cluster of 6 Nb atoms on adsorbate-free Si(100) in the p(2×2) buckled-dimer reconstruction, lowest form found, unreacted with the surface by HSE06+D3(BJ)//r2SCAN+rVV10 (remark: the same calculation in r2SCAN+rVV10 missed its lab check; an atom lies within the surface; the intact adatom is only metastable; rests on an intact structure that is metastable against reacting with the surface; the flat form isn't level) => average adatom–adatom binding energy per atom of the cluster, isolated-adatom reference (positive = attractive) 0.71 eV
5-atom rhenium nucleus on the clean RuAl(110) surface, lowest form found, unreacted with the surface by RPBE (remark: the same calculation in r2SCAN+rVV10 missed its lab check) => average adatom–adatom binding energy per atom of the cluster, isolated-adatom reference (positive = attractive) 0.78 eV, ΔE for detaching one adatom to infinite separation on the surface 0.79 eV, formation energy per atom with respect to bulk metal 1.40 eV, binding energy per atom relative to free atoms (positive = bound) 5.65 eV, fragmentation energy into adsorbed clusters of 3 and 2 atoms 1.61 eV
cluster of 3 Mg atoms on adsorbate-free Ge(100) in the p(2×2) buckled-dimer reconstruction, lowest form found, unreacted with the surface by GGA-PBEsol (remark: the same calculation in r2SCAN+rVV10 missed its lab check; may include a change of the surface itself; a much lower form may have been missed; the heaped form may be barely stable, or a saddle; the flat form isn't level) => average adatom–adatom binding energy per atom of the cluster, isolated-adatom reference (positive = attractive) 0.07 eV, ΔE for detaching one adatom to infinite separation on the surface 0.17 eV, formation energy per atom with respect to bulk metal -0.14 eV, binding energy per atom relative to free atoms (positive = bound) 1.85 eV
a 4-atom Au cluster on hydroxylated monoclinic HfO2(-111), with 2.3 terminal OH and 2.3 bridging OH per nm², lowest form found, unreacted with the surface by rev-vdW-DF2 (remark: the same calculation in r2SCAN+rVV10 missed its lab check) => average adatom–adatom binding energy per atom of the cluster, isolated-adatom reference (positive = attractive) 1.37 eV, ΔE for detaching one adatom to infinite separation on the surface 2.38 eV, formation energy per atom with respect to bulk metal 1.03 eV, binding energy per atom relative to free atoms (positive = bound) 2.34 eV, fragmentation energy into adsorbed clusters of 2 and 2 atoms 0.59 eV
4-atom tantalum cluster on the bare (0001) face of β-Si3N4, lowest form found, unreacted with the surface by GGA-PBEsol (remark: the same calculation in r2SCAN+rVV10 missed its lab check; an atom lies within the surface; the intact adatom is only metastable; rests on an intact structure that is metastable against reacting with the surface; a cluster fell apart in this method; the surface is metastable, as it has a lower form) => average adatom–adatom binding energy per atom of the cluster, isolated-adatom reference (positive = attractive) -0.61 eV, ΔE for detaching one adatom to infinite separation on the surface -0.26 eV
6-atom niobium cluster on the (111) surface of aluminum, lowest form found, unreacted with the surface by RPBE (remark: the same calculation in r2SCAN+rVV10 missed its lab check; a larger cell may hold a lower, longer shape; rests on an intact structure that is metastable against reacting with the surface) => average adatom–adatom binding energy per atom of the cluster, isolated-adatom reference (positive = attractive) 1.50 eV, ΔE for detaching one adatom to infinite separation on the surface 1.73 eV, formation energy per atom with respect to bulk metal 1.28 eV, binding energy per atom relative to free atoms (positive = bound) 5.10 eV, fragmentation energy into adsorbed clusters of 3 and 3 atoms 0.70 eV
Re_3/h-BN monolayer, lowest form found, unreacted with the surface by rev-vdW-DF2 (remark: the same calculation in r2SCAN+rVV10 missed its lab check) => average adatom–adatom binding energy per atom of the cluster, isolated-adatom reference (positive = attractive) 2.95 eV, ΔE for detaching one adatom to infinite separation on the surface 4.35 eV, formation energy per atom with respect to bulk metal 4.94 eV, binding energy per atom relative to free atoms (positive = bound) 3.14 eV
Pt5 adsorbed on clean wurtzite ZnO(10-10), lowest form found, unreacted with the surface by GGA-PBEsol (remark: the same calculation in r2SCAN+rVV10 missed its lab check; the intact adatom is only metastable) => average adatom–adatom binding energy per atom of the cluster, isolated-adatom reference (positive = attractive) 1.54 eV
4-atom niobium cluster on the (111) surface of platinum, lowest form found, unreacted with the surface by r2SCAN+rVV10 (remark: this method missed its lab check; the program warned about an electronic state) => average adatom–adatom binding energy per atom of the cluster, isolated-adatom reference (positive = attractive) -0.47 eV, ΔE for detaching one adatom to infinite separation on the surface -0.44 eV, formation energy per atom with respect to bulk metal 0.23 eV, binding energy per atom relative to free atoms (positive = bound) 6.53 eV, fragmentation energy into adsorbed clusters of 2 and 2 atoms -0.01 eV
Al_3 cluster on clean Si-Co-Si-trilayer-terminated CoSi2(111), lowest form found, unreacted with the surface by RPBE (remark: the same calculation in r2SCAN+rVV10 missed its lab check) => average adatom–adatom binding energy per atom of the cluster, isolated-adatom reference (positive = attractive) -0.42 eV, ΔE for detaching one adatom to infinite separation on the surface -0.11 eV, formation energy per atom with respect to bulk metal -0.23 eV, binding energy per atom relative to free atoms (positive = bound) 3.39 eV
6-atom indium cluster adsorbed on the α-cristobalite SiO2(101) surface bearing 2.4 trimethylsiloxy and 2.4 OH groups per nm², lowest form found, unreacted with the surface by HSE06+D3(BJ)//r2SCAN+rVV10 (remark: the same calculation in r2SCAN+rVV10 missed its lab check; an atom lies within the surface; may include a change of the surface itself; includes the cost of raising sunken adatoms to the surface) => average adatom–adatom binding energy per atom of the cluster, isolated-adatom reference (positive = attractive) 0.84 eV
a 6-atom Pd cluster on monolayer 1T-PtSe2, lowest form found, unreacted with the surface by HSE06+D3(BJ)//r2SCAN+rVV10 (remark: the same calculation in r2SCAN+rVV10 missed its lab check; rests on an intact structure that is metastable against reacting with the surface) => average adatom–adatom binding energy per atom of the cluster, isolated-adatom reference (positive = attractive) 0.32 eV, binding energy per atom relative to free atoms (positive = bound) 2.64 eV, fragmentation energy into adsorbed clusters of 4 and 2 atoms 0.76 eV
3-atom palladium cluster on the (111) surface of iridium, lowest form found, unreacted with the surface by r2SCAN+rVV10 (remark: this method missed its lab check) => average adatom–adatom binding energy per atom of the cluster, isolated-adatom reference (positive = attractive) 0.18 eV, ΔE for detaching one adatom to infinite separation on the surface 0.36 eV, binding energy per atom relative to free atoms (positive = bound) 4.19 eV
manganese cluster (n = 3) on a monolayer MoSe2 support, lowest form found, unreacted with the surface by GGA-PBEsol (remark: the same calculation in r2SCAN+rVV10 missed its lab check; rests on an intact structure that is metastable against reacting with the surface) => average adatom–adatom binding energy per atom of the cluster, isolated-adatom reference (positive = attractive) 0.81 eV, ΔE for detaching one adatom to infinite separation on the surface 1.66 eV, binding energy per atom relative to free atoms (positive = bound) 1.91 eV
Ti_5 on bare β-Mo2N-type tetragonal W2N(001), lowest form found, unreacted with the surface by GGA-PBEsol (remark: the same calculation in r2SCAN+rVV10 missed its lab check; the intact adatom is only metastable; a larger cell may hold a lower, longer shape; rests on an intact structure that is metastable against reacting with the surface; the surface is metastable, as it has a lower form) => average adatom–adatom binding energy per atom of the cluster, isolated-adatom reference (positive = attractive) 0.48 eV, ΔE for detaching one adatom to infinite separation on the surface 0.38 eV
a 2-atom Nb cluster on bare C54-TiSi2(001), lowest form found, including any reaction with the surface by GGA-PBEsol (remark: the same calculation in r2SCAN+rVV10 missed its lab check; may include a change of the surface itself; it reacts with the surface, and a lower structure may well be missing; the thin slab distorts; the surface is metastable, as it has a lower form) => average adatom–adatom binding energy per atom of the cluster, isolated-adatom reference (positive = attractive) -1.33 eV, formation energy per atom with respect to bulk metal 0.35 eV